When a neutral vanadium-site vacancy (v<sub>V</sub>) in Hf<sub>2</sub>NbVN<sub>4</sub> (Cm) (32-atom cell, from the pure elements) is calculated with OFR2 (remark: doubtful: it includes the strain energy of another functional's geometry), the ΔE<sub>f</sub> is 0.9 eV.